Relaxed structures from a DFT study of Ni on Ga's site at the As core of the Lomer edge dislocation in GaAs (F-43m)

They can include metastable forms and reference structures, such as a clean host or a free molecule. Learned potentials proposed many of the starting structures, and made any amorphous part.

The defect in the dipole's cell (As280Ga279Ni, charge -2, net moment 1 μB), relaxed in r2SCAN:
560
Lattice="19.9079 -20.1493 -2.0116 19.9108 20.1493 1.9971 0 0 16.0337" pbc="T T T"
Ga 19.953 -17.999 -0.007
As 22.049 -16.561 -0.008
As 18.081 -16.502 -0.007
Ga 24.441 -12.277 -0.008
Ga 20.448 -12.244 -0.007
Ga 16.547 -12.144 -0.006
Ga 12.63 -11.985 -0.005
As 26.515 -10.879 -0.006
As 18.533 -10.754 -0.006
As 22.459 -10.807 -0.007
As 10.615 -10.678 -0.004
As 14.638 -10.681 -0.006
Ga 8.631 -6.677 -0.003
Ga 12.599 -6.676 -0.005
Ga 16.501 -6.564 -0.006
Ga 20.378 -6.471 -0.007
Ga 24.405 -6.453 -0.006
Ga 28.541 -6.333 -0.003
Ga 32.509 -6.333 -0.003
As 10.614 -5.365 -0.004
As 6.725 -5.226 -0.003
As 14.504 -5.226 -0.004
As 18.358 -5.037 -0.006
As 22.326 -5.025 -0.005
As 26.378 -4.971 0.004
As 34.671 -4.971 0.003
Ga 9.398 -1.239 -0.003
Ga 11.832 -1.239 -0.003
Ga 5.553 -0.821 -0.001
Ga 15.676 -0.82 -0.005
Ga 1.54 -0.739 0.001
Ga 19.691 -0.739 -0.006
Ga 23.731 -0.692 -0.002
Ga 37.319 -0.692 -0.007
Ga 27.808 -0.665 0.054
Ga 33.242 -0.666 0.052
As 30.524 -4.782 0.159
As 19.557 -19.399 1.997
Ga 18.298 -15.092 1.997
Ga 22.263 -15.137 1.997
As 20.334 -13.667 1.997
As 24.35 -13.733 1.996
As 16.475 -13.521 1.998
Ga 18.536 -9.359 1.998
Ga 22.468 -9.358 1.996
Ga 26.521 -9.378 1.996
Ga 30.525 -9.382 1.996
Ga 10.615 -9.335 2
Ga 14.628 -9.335 1.999
As 8.605 -8.019 2.001
As 12.624 -8.019 1.999
As 16.579 -7.934 1.999
As 20.475 -7.898 1.997
As 24.474 -7.923 1.996
As 28.516 -7.863 1.997
Ga 10.615 -4.031 2.001
Ga 6.843 -3.863 2.001
Ga 14.387 -3.863 2
Ga 18.162 -3.622 1.997
Ga 22.138 -3.586 1.996
Ga 26.271 -3.475 1.995
Ga 34.778 -3.475 1.993
Ni 30.524 -3.278 2.02
As 8.791 -2.514 2.001
As 12.439 -2.515 2.001
As 5.121 -2.214 2.003
As 16.109 -2.213 1.999
As 20.046 -2.146 1.997
As 24.059 -2.114 1.995
As 28.312 -2.09 1.986
As 32.736 -2.089 1.985
As 36.99 -2.114 1.99
Ga 8.185 1.913 2.003
Ga 13.045 1.913 2
Ga 4.057 2.102 2.004
Ga 17.174 2.102 1.998
Ga 21.187 2.15 1.997
Ga 25.116 2.205 1.994
Ga 35.936 2.207 1.989
Ga 28.795 2.662 1.992
Ga 32.257 2.663 1.991
As 10.615 3.109 2.002
As 6.244 3.47 2.003
As 14.987 3.47 2
As 19.091 3.588 1.998
As 23.06 3.646 1.997
As 26.771 3.923 1.994
As 34.28 3.925 1.991
As 30.526 4.266 1.992
Ga 8.605 7.727 2.003
Ga 12.627 7.727 2.001
Ga 16.7 7.872 2
Ga 20.693 7.904 1.998
Ga 24.593 8.004 1.995
Ga 28.51 8.164 1.994
As 10.616 9.249 2.004
As 14.625 9.27 2.003
As 18.681 9.341 2
As 22.607 9.395 1.996
As 26.502 9.467 1.995
Ga 24.64 13.585 1.995
Ga 16.737 13.696 2.003
Ga 20.763 13.678 1.998
As 18.814 15.124 2
As 22.782 15.111 1.997
As 30.525 -4.807 3.844
Ga 27.817 -0.672 3.93
Ga 33.235 -0.672 3.928
Ga 19.95 -18.002 4
As 22.046 -16.562 4.001
As 18.076 -16.507 4.001
Ga 24.44 -12.278 4
Ga 20.447 -12.245 4.002
Ga 16.546 -12.145 4.002
Ga 12.63 -11.985 4.003
As 26.515 -10.88 3.998
As 18.533 -10.754 4.002
As 22.459 -10.808 4
As 10.615 -10.677 4.004
As 14.637 -10.681 4.003
Ga 8.631 -6.677 4.005
Ga 12.599 -6.676 4.004
Ga 16.501 -6.564 4.003
Ga 20.378 -6.471 4
Ga 24.405 -6.453 3.997
Ga 28.538 -6.343 4.003
Ga 32.511 -6.344 4.003
As 10.614 -5.364 4.005
As 6.726 -5.225 4.006
As 14.504 -5.226 4.004
As 18.358 -5.037 4.001
As 22.326 -5.025 3.998
As 26.38 -4.973 3.985
As 34.669 -4.973 3.984
Ga 9.398 -1.238 4.005
Ga 11.832 -1.239 4.005
Ga 5.553 -0.82 4.007
Ga 15.677 -0.82 4.003
Ga 1.539 -0.739 4.007
Ga 19.691 -0.739 4.001
Ga 23.732 -0.694 3.992
Ga 37.318 -0.694 3.987
As 7.751 0.53 4.007
As 13.478 0.53 4.004
As 3.68 0.697 4.008
As 17.55 0.698 4.002
As 21.581 0.75 4
As 25.621 0.824 3.994
As 35.43 0.826 3.989
As 29.28 1.315 3.991
As 31.772 1.316 3.99
Ga 10.616 4.639 4.006
Ga 6.407 4.915 4.008
Ga 14.825 4.914 4.004
Ga 18.877 5.012 4.002
Ga 22.843 5.056 4.001
Ga 26.679 5.296 3.996
Ga 34.372 5.296 3.994
Ga 30.526 5.565 3.995
As 8.583 6.218 4.007
As 12.649 6.217 4.006
As 16.789 6.415 4.004
As 20.807 6.481 4.002
As 24.665 6.627 3.999
As 28.516 6.83 3.998
As 32.535 6.831 3.996
Ga 14.62 10.771 4.005
Ga 18.673 10.79 4.003
Ga 22.605 10.79 4
Ga 26.512 10.813 3.999
As 16.667 12.226 4.004
As 24.561 12.215 3.999
As 12.625 12.287 4.008
As 20.665 12.251 4.002
Ga 22.979 16.527 4.001
Ga 19.003 16.563 4.002
As 21.095 18.004 4.001
Ga 30.525 -3.439 5.921
As 19.55 -19.403 6.005
Ga 18.295 -15.095 6.006
Ga 22.261 -15.139 6.005
As 20.331 -13.669 6.006
As 24.348 -13.735 6.004
As 16.474 -13.522 6.006
Ga 18.535 -9.359 6.006
Ga 22.466 -9.36 6.004
Ga 26.512 -9.389 6.005
Ga 30.525 -9.398 6.008
Ga 10.615 -9.335 6.008
Ga 14.628 -9.335 6.007
As 8.605 -8.019 6.01
As 12.624 -8.019 6.008
As 16.579 -7.934 6.007
As 20.474 -7.898 6.005
As 24.472 -7.925 6
As 28.514 -7.88 5.996
Ga 10.615 -4.031 6.009
Ga 6.842 -3.863 6.01
Ga 14.388 -3.863 6.008
Ga 18.165 -3.623 6.005
Ga 22.141 -3.592 6.001
Ga 26.242 -3.523 5.986
Ga 34.808 -3.523 5.985
As 8.791 -2.514 6.009
As 12.439 -2.515 6.009
As 5.119 -2.214 6.011
As 16.111 -2.213 6.006
As 20.051 -2.147 6.004
As 24.066 -2.116 5.998
As 36.983 -2.116 5.993
As 28.234 -2.03 5.978
As 32.816 -2.03 5.977
Ga 8.184 1.912 6.011
Ga 13.047 1.912 6.008
Ga 4.055 2.101 6.013
Ga 17.176 2.101 6.006
Ga 21.19 2.147 6.004
Ga 25.123 2.199 5.995
Ga 35.929 2.201 5.989
Ga 28.792 2.661 5.986
Ga 32.26 2.661 5.984
As 10.615 3.109 6.01
As 6.242 3.469 6.011
As 14.989 3.469 6.008
As 19.094 3.587 6.007
As 23.064 3.641 6.005
As 26.771 3.924 6
As 34.28 3.925 5.998
As 30.526 4.263 5.997
Ga 8.605 7.726 6.012
Ga 12.628 7.726 6.01
Ga 16.7 7.871 6.008
Ga 20.694 7.904 6.006
Ga 24.594 8.004 6.003
Ga 28.51 8.164 6.001
As 10.616 9.247 6.01
As 14.625 9.269 6.008
As 18.682 9.341 6.007
As 22.607 9.395 6.004
As 26.503 9.467 6.003
Ga 24.64 13.585 6.004
Ga 16.736 13.696 6.006
Ga 20.763 13.678 6.005
As 18.814 15.124 6.004
As 22.783 15.111 6.005
Ga 19.946 -18.004 8.01
As 22.043 -16.564 8.009
As 18.071 -16.511 8.009
Ga 24.436 -12.282 8.009
Ga 20.446 -12.245 8.009
Ga 16.545 -12.145 8.011
Ga 12.629 -11.986 8.011
As 26.512 -10.886 8.008
As 18.532 -10.755 8.01
As 22.458 -10.808 8.008
As 10.615 -10.678 8.012
As 14.636 -10.682 8.011
Ga 8.631 -6.677 8.014
Ga 12.599 -6.676 8.012
Ga 16.501 -6.564 8.011
Ga 20.376 -6.473 8.009
Ga 24.392 -6.465 8.006
Ga 28.479 -6.39 8.002
Ga 32.571 -6.39 8.001
As 10.614 -5.364 8.013
As 6.725 -5.225 8.014
As 14.504 -5.225 8.012
As 18.358 -5.037 8.01
As 22.325 -5.026 8.007
As 26.366 -4.976 8.001
As 34.683 -4.976 7.999
As 30.525 -4.864 7.992
Ga 9.398 -1.238 8.013
Ga 11.833 -1.238 8.014
Ga 5.55 -0.821 8.015
Ga 15.68 -0.821 8.011
Ga 1.534 -0.741 8.015
Ga 19.697 -0.741 8.009
Ga 23.738 -0.703 8.003
Ga 37.312 -0.703 7.998
Ga 27.831 -0.645 7.986
Ga 33.219 -0.645 7.985
As 7.749 0.529 8.015
As 13.48 0.529 8.012
As 3.675 0.696 8.016
As 17.555 0.696 8.01
As 21.589 0.746 8.008
As 25.629 0.816 8.003
As 35.423 0.818 7.998
As 29.282 1.335 8.001
As 31.77 1.335 8
Ga 10.616 4.637 8.015
Ga 6.405 4.913 8.016
Ga 14.827 4.912 8.013
Ga 18.88 5.01 8.011
Ga 22.846 5.052 8.009
Ga 26.68 5.296 8.004
Ga 34.371 5.296 8.002
Ga 30.526 5.562 8.001
As 8.582 6.215 8.014
As 12.65 6.214 8.013
As 16.791 6.414 8.012
As 20.81 6.479 8.01
As 24.666 6.626 8.007
As 28.518 6.829 8.005
As 32.533 6.83 8.004
Ga 14.628 10.76 8.015
Ga 18.675 10.789 8.011
Ga 22.606 10.79 8.008
Ga 26.513 10.813 8.008
As 16.669 12.224 8.009
As 24.562 12.215 8.008
As 12.627 12.269 8.007
As 20.666 12.25 8.009
Ga 22.976 16.526 8.009
Ga 19 16.557 8.007
As 21.09 18.003 8.008
As 19.55 -19.403 10.015
Ga 18.295 -15.094 10.012
Ga 22.26 -15.14 10.013
As 20.332 -13.668 10.012
As 24.347 -13.737 10.013
As 16.475 -13.522 10.015
Ga 18.534 -9.36 10.015
Ga 22.463 -9.362 10.013
Ga 26.507 -9.394 10.013
Ga 10.615 -9.335 10.017
Ga 14.627 -9.336 10.015
As 8.605 -8.019 10.018
As 12.624 -8.019 10.016
As 16.579 -7.934 10.015
As 20.474 -7.898 10.014
As 24.47 -7.926 10.012
As 28.512 -7.88 10.013
Ga 10.615 -4.031 10.018
Ga 6.842 -3.863 10.018
Ga 14.389 -3.863 10.017
Ga 18.166 -3.624 10.014
Ga 22.141 -3.595 10.013
Ga 26.235 -3.529 10.011
Ga 34.815 -3.529 10.009
Ga 30.525 -3.386 10.011
As 8.79 -2.514 10.017
As 12.439 -2.515 10.018
As 5.117 -2.214 10.02
As 16.112 -2.214 10.015
As 20.053 -2.147 10.014
As 24.067 -2.118 10.013
As 36.982 -2.118 10.008
As 28.23 -2.028 10.01
As 32.82 -2.028 10.008
Ga 8.183 1.911 10.02
Ga 13.048 1.911 10.017
Ga 4.052 2.099 10.021
Ga 17.179 2.1 10.015
Ga 21.193 2.145 10.013
Ga 25.131 2.195 10.012
Ga 35.92 2.196 10.006
Ga 28.793 2.667 10.01
Ga 32.259 2.667 10.008
As 10.615 3.107 10.018
As 6.24 3.468 10.019
As 14.991 3.467 10.017
As 19.097 3.585 10.015
As 23.069 3.637 10.013
As 26.771 3.926 10.01
As 34.28 3.927 10.008
As 30.526 4.268 10.009
Ga 8.602 7.719 10.021
Ga 12.631 7.719 10.02
Ga 16.704 7.867 10.017
Ga 20.695 7.903 10.014
Ga 24.595 8.004 10.012
Ga 28.511 8.162 10.01
As 10.616 9.238 10.02
As 14.628 9.263 10.017
As 18.683 9.34 10.015
As 22.608 9.395 10.012
As 26.504 9.466 10.011
Ga 24.64 13.585 10.012
Ga 16.75 13.683 10.014
Ga 20.765 13.676 10.014
As 18.816 15.124 10.013
As 22.782 15.111 10.013
Ga 19.951 -18.001 12.019
As 22.046 -16.562 12.018
As 18.078 -16.504 12.016
Ga 24.438 -12.28 12.017
Ga 20.446 -12.245 12.017
Ga 16.546 -12.145 12.019
Ga 12.63 -11.985 12.02
As 26.513 -10.883 12.019
As 18.533 -10.754 12.019
As 22.458 -10.808 12.017
As 10.615 -10.678 12.021
As 14.637 -10.682 12.019
Ga 8.631 -6.677 12.022
Ga 12.599 -6.676 12.02
Ga 16.501 -6.564 12.02
Ga 20.376 -6.473 12.018
Ga 24.392 -6.465 12.019
Ga 28.48 -6.387 12.023
Ga 32.57 -6.388 12.022
As 10.614 -5.364 12.022
As 6.725 -5.225 12.022
As 14.504 -5.225 12.021
As 18.358 -5.037 12.019
As 22.325 -5.025 12.019
As 26.367 -4.975 12.022
As 34.683 -4.975 12.02
As 30.525 -4.863 12.032
Ga 9.398 -1.238 12.022
Ga 11.833 -1.239 12.022
Ga 5.55 -0.821 12.025
Ga 15.68 -0.821 12.02
Ga 1.534 -0.742 12.026
Ga 19.697 -0.741 12.02
Ga 23.738 -0.702 12.021
Ga 37.312 -0.702 12.016
Ga 27.83 -0.644 12.033
Ga 33.221 -0.643 12.031
As 7.749 0.529 12.024
As 13.48 0.529 12.021
As 3.675 0.696 12.026
As 17.555 0.696 12.019
As 21.589 0.747 12.019
As 25.627 0.818 12.021
As 35.424 0.82 12.015
As 29.282 1.335 12.018
As 31.77 1.336 12.017
Ga 10.616 4.635 12.023
Ga 6.404 4.911 12.024
Ga 14.827 4.911 12.021
Ga 18.88 5.01 12.019
Ga 22.845 5.054 12.016
Ga 26.68 5.296 12.017
Ga 34.371 5.297 12.015
Ga 30.526 5.563 12.017
As 8.581 6.212 12.024
As 12.65 6.212 12.023
As 16.792 6.412 12.021
As 20.809 6.48 12.017
As 24.666 6.627 12.016
As 28.518 6.829 12.015
As 32.533 6.83 12.013
Ga 10.617 10.745 12.024
Ga 14.634 10.755 12.022
Ga 18.678 10.786 12.02
Ga 22.606 10.789 12.017
Ga 26.513 10.813 12.015
As 16.671 12.222 12.021
As 24.562 12.215 12.016
As 12.628 12.269 12.024
As 20.666 12.25 12.018
Ga 22.975 16.525 12.018
Ga 19 16.554 12.019
As 21.088 18.002 12.018
As 19.558 -19.399 14.023
Ga 18.298 -15.091 14.022
Ga 22.263 -15.138 14.022
As 20.334 -13.667 14.022
As 24.35 -13.734 14.022
As 16.475 -13.521 14.023
Ga 18.535 -9.359 14.023
Ga 22.466 -9.36 14.022
Ga 26.515 -9.385 14.023
Ga 30.524 -9.393 14.019
Ga 10.615 -9.335 14.025
Ga 14.628 -9.336 14.024
As 8.605 -8.02 14.026
As 12.624 -8.019 14.024
As 16.579 -7.934 14.024
As 20.475 -7.898 14.023
As 24.472 -7.924 14.024
As 28.516 -7.87 14.035
Ga 10.615 -4.031 14.026
Ga 6.842 -3.863 14.027
Ga 14.388 -3.863 14.025
Ga 18.165 -3.623 14.023
Ga 22.141 -3.592 14.025
Ga 26.242 -3.52 14.036
Ga 34.808 -3.521 14.034
As 8.791 -2.514 14.026
As 12.439 -2.515 14.026
As 5.119 -2.214 14.029
As 16.111 -2.213 14.024
As 20.051 -2.147 14.024
As 24.065 -2.115 14.027
As 36.984 -2.115 14.022
As 28.233 -2.025 14.042
As 32.817 -2.026 14.04
Ga 8.184 1.911 14.028
Ga 13.047 1.912 14.025
Ga 4.055 2.1 14.03
Ga 17.176 2.101 14.023
Ga 21.189 2.148 14.023
Ga 25.119 2.203 14.028
Ga 35.933 2.204 14.022
Ga 28.792 2.662 14.033
Ga 32.26 2.663 14.032
As 10.615 3.107 14.027
As 6.242 3.468 14.029
As 14.989 3.468 14.026
As 19.093 3.587 14.023
As 23.061 3.644 14.02
As 26.77 3.924 14.02
As 34.281 3.925 14.018
As 30.526 4.264 14.021
Ga 8.602 7.721 14.027
Ga 12.63 7.721 14.026
Ga 16.703 7.868 14.025
Ga 20.695 7.903 14.022
Ga 24.594 8.004 14.02
Ga 28.51 8.164 14.019
As 10.616 9.241 14.029
As 14.627 9.266 14.029
As 18.682 9.34 14.024
As 22.608 9.395 14.021
As 26.503 9.467 14.019
Ga 24.64 13.585 14.02
Ga 16.75 13.684 14.027
Ga 20.765 13.676 14.023
As 18.816 15.124 14.025
As 22.782 15.111 14.022
Ga 30.525 -3.429 14.102
As 7.751 0.53 16.033
As 13.478 0.53 16.03
As 3.68 0.697 16.034
As 17.55 0.698 16.028
As 21.58 0.75 16.026
As 25.616 0.83 16.026
As 35.435 0.831 16.02
As 29.281 1.316 16.027
As 31.772 1.317 16.026
Ga 10.616 4.637 16.031
Ga 6.406 4.914 16.033
Ga 14.825 4.913 16.029
Ga 18.878 5.011 16.028
Ga 22.843 5.056 16.026
Ga 26.679 5.296 16.025
Ga 34.372 5.297 16.023
Ga 30.526 5.565 16.023
As 8.583 6.216 16.033
As 12.649 6.215 16.032
As 16.79 6.415 16.03
As 20.807 6.482 16.027
As 24.665 6.627 16.024
As 28.516 6.83 16.023
As 32.535 6.831 16.021
Ga 14.626 10.764 16.032
Ga 18.675 10.788 16.029
Ga 22.606 10.79 16.025
Ga 26.513 10.813 16.024
As 16.669 12.225 16.033
As 24.561 12.215 16.024
As 12.624 12.279 16.045
As 20.665 12.25 16.027
Ga 22.976 16.526 16.027
Ga 19 16.558 16.031
As 21.09 18.003 16.028
